Calculated properties

| crystal | space group | functional | remark | ΔH$_{mix}$ relative to Sr$_{2}$BaBN$_{3}$ (P4/mmm) and Pb$_{2}$BaBN$_{3}$ (P4/mmm) [meV/atom] |
|---|---|---|---|---|
| tetragonal SrPb$_{3}$Ba$_{2}$B$_{2}$N$_{6}$ | I4mm | GGA-PBEsol | doubtful: the cell and its end members may not have kept one structure | -34.04 |